Calculated properties

Within PBEsol, V4PbSiN2 (space group P2/m) is found to have a θD from the mean sound velocity of 354.2 K.
Within SevenNet-l3i5 (machine-learned potential), ScMnGe (space group I4/mmm) is found to have a θD from the mean sound velocity of 376.9 K.
Within PBEsol, NiCu2 (space group Cmcm) is found to have a θD from the mean sound velocity of 408.6 K.
Within r²SCAN, CrOF2 (space group P4/mmm) (remark: not the ground state) is found to have a θD from the mean sound velocity of 691.0 K.
ordered Mg0.5Zn0.5Se (space group P3m1) was studied in PBEsol+D3, where its θD from the mean sound velocity equals 217.2 K.
Mg3RuPd2InGa2 (space group Amm2) was studied in r²SCAN, where its θD from the mean sound velocity equals 306.1 K.
ordered In0.4Ga0.6As (space group Imm2) was studied in MACE-MPA-0 (machine-learned potential), where its θD from the mean sound velocity equals 247.1 K.
InAu3O6 (space group P-1) was studied in r²SCAN, where its θD from the mean sound velocity equals 284.9 K.
FeRu5Si4 (space group P4/mmm) was studied in PBEsol (remark: not the ground state), where its θD from the mean sound velocity equals 502.1 K.
Within PBEsol, nickel(II) selenate (NiSeO4) (space group Cmcm) (remark: not the ground state) is found to have a θD from the mean sound velocity of 454.8 K.
BeCdSiO4 (space group I-4) was studied in PBEsol, where its θD from the mean sound velocity equals 510.5 K.
Ag2CaBr4 (space group C2/m) was studied in r²SCAN, where its θD from the mean sound velocity equals 130.7 K.
In experiments on Ta0.60W0.40 (alloy, A2 (bcc), Im-3m), the Debye temperature is 291 K (calorimetric, low-temperature limit). Ta3W2 (space group C2/m) was studied in r²SCAN, where its θD from the mean sound velocity equals 265.8 K.
In3GaAs3Sb (space group Amm2) (on the lattice of In3GaP3Sb) was studied in r²SCAN, where its θD from the mean sound velocity equals 251.7 K.
Within r²SCAN, TiZr2C2 (space group Immm) (in the HfZr2C2 lattice) is found to have a θD from the mean sound velocity of 540.3 K.
Within PET-MAD-S 1.6 (machine-learned potential), In2BP2As (space group Cm) is found to have a θD from the mean sound velocity of 352.7 K.
Pb2LaBiO6 (space group C2/m) (on the lattice of Ba2LaBiO6) was studied in r²SCAN, where its θD from the mean sound velocity equals 229.9 K.
Within HSE06, Pt4CuAl3 (space group P2/m) is found to have a θD from the mean sound velocity of 322.2 K.
Within HSE06, Ni3Cu3Ga2 (space group Pmmm) is found to have a θD from the mean sound velocity of 409.9 K.
TiNiSi-type TiPtGe was studied in PBEsol, where its θD from the mean sound velocity equals 360.6 K.
Hf2VIn (space group P4/mmm) was studied in N12, where its θD from the mean sound velocity equals 270.4 K.
Within PBEsol, Ga3N2As (space group I-4m2) is found to have a θD from the mean sound velocity of 422.9 K.
CaNi2O3 (space group Immm) was studied in PET-OMat-S (machine-learned potential), where its θD from the mean sound velocity equals 599.4 K.
Within PBEsol, MnWP2 (space group P63/mmc) is found to have a θD from the mean sound velocity of 530.5 K.
Within PBEsol, α-dimagnesium tricarbide is found to have a θD from the mean sound velocity of 641.7 K.
InGaAl4Sb4P2 (space group Cm) was studied in PET-OMAD-S (machine-learned potential), where its θD from the mean sound velocity equals 282.6 K.
Within PBEsol, Lu6TeO12 (space group R-3) is found to have a θD from the mean sound velocity of 405.6 K.
Within r²SCAN, IrPt (space group I41/amd) is found to have a θD from the mean sound velocity of 350.9 K.
Within PBEsol, ordered TiIn0.5Ga0.5 (space group P4/mmm) is found to have a θD from the mean sound velocity of 400.9 K.
ZrPt2Ni (space group I4/mmm) was studied in HISS, where its θD from the mean sound velocity equals 349.4 K.
Cs2AuP (space group Cmcm) was studied in HSE06, where its θD from the mean sound velocity equals 93.86 K.
YRu2BP (space group Cmcm) was studied in PBEsol, where its θD from the mean sound velocity equals 434.4 K.